Computed values

[HSE06] antiperovskite Co3CuN: magnetization M = 1.09 Bohr magnetons per atom
[LDA] monoclinic wolframite-type copper tungstate, (010) biaxial strain, ε = +2% (remark: not the ground state): magnetization M = 0.14 Bohr magnetons per atom
[AM05] MnNi5 (Cmmm, orthorhombic): magnetization M = 0.99 Bohr magnetons per atom
[PBEsol+SOC] Mg3Pt6Co2Ni (C2/m, monoclinic): magnetization M = 0.41 Bohr magnetons per atom
[rVV10] CdI2-type vanadium diiodide (P-3m1, trigonal): magnetization M = 1.00 Bohr magnetons per atom
[HSE06] Ca2FeO3 (Immm, orthorhombic): magnetization M = 0.67 Bohr magnetons per atom
[PBEsol] MoCl3 (R-3c): magnetization M = 0.00 Bohr magnetons per atom
[r2SCAN] CrAu3 (Pm-3m, cubic): magnetization M = 1.15 Bohr magnetons per atom